First-principles data

At the ωB97X-D3(BJ) level, gaseous LaCl3(CO)⁺ (doublet, cation of: carbonyltrichlorolanthanum) shows a maximum Hirshfeld spin population on a single Cl atom of 0.51 and a Hirshfeld spin population of the CO ligand of 0.00. According to ωB97X-D3(BJ), gaseous WCl5(NHtBu)⁺ (doublet, cation of: (tert-butylamido)pentachlorotungsten) (remark: the ion is at best metastable) has a maximum Hirshfeld spin population on a single Cl atom of 0.03 and a NHtBu Hirshfeld spin population of 0.91.